Calculated properties

Cd4Al6O12S (I-43m), neutral Cd-on-Al antisite, 46-atom cell
functional: HSE06
computed largest eigenvalue gap in the neighborhood of the Fermi level: 2.957 eV
computed gap between the highest occupied and lowest unoccupied levels: 0.875 eV
total spin moment per cell: 1 μB
maximum local spin moment: 0.178 μB

C40 TaSi₂, Re atom occupying a Ta lattice site (ReTa), site fraction 1/18
functional: LDA
remark: doubtful: it includes the strain energy of another functional's geometry
substitution energy E_sub: 0.75 eV

trigonal magnesium beryllium phosphide MgBe₂P₂(11-20) (No. 164), film thickness 12.7 Å
functional: SCAN
remark: doubtful: it includes the strain energy of another functional's geometry
surface energy γ: 0.96 J m⁻²

cubic Ba-Sr-Al compound BaSrAl₄ (No. 216), Ca atom occupying a Sr lattice site (CaSr), site fraction 1/4
functional: r2SCAN+SOC
average DOS within approximately ±0.4 eV of the Fermi level: 0.477 states/eV per atom

orthorhombic Ba-Pt-Bi compound BaPtBi₃(010) (No. 31), film thickness 19.6 Å
functional: r2SCAN+D3(BJ)
surface energy γ: 0.46 J m⁻²

cubic IrAsTe(001) (No. 198), film thickness 6.2 Å
functional: PBEsol
ionization energy: 4.86 eV

orthorhombic Cd₄HgS₃Se₂ (No. 44)
functional: r2SCAN
computed lowest direct band-gap energy E_dir: 0.861 eV

triclinic Pd-Fe-Cu-Ni compound PdFe₃CuNi₂ (No. 1)
functional: BEEF-vdW
magnetic moment per atom: 1.39 Bohr magnetons per atom

tetragonal Ti-In compound Ti₈In (No. 139)
functional: PBEsol
bulk modulus B: 115 GPa

hexagonal lanthanum palladium silicide LaPd₆Si₄ (No. 187)
functional: sX-LDA
average DOS within approximately ±0.4 eV of the Fermi level: 0.405 states/eV per atom

rhombohedral hafnium titanium telluride Hf₃TiTe₈ (No. 166), 2D sheet, 3 ML
functional: r2SCAN+D3(BJ)
remark: doubtful
average DOS within approximately ±0.2 eV of the Fermi level: 0.206 states/eV per atom

BaOsFeO6 (P312), neutral Os interstitial, 27-atom cell, from the pure elements
functional: PBEsol
remark: doubtful
defect formation enthalpy ΔH_f: 2.77 eV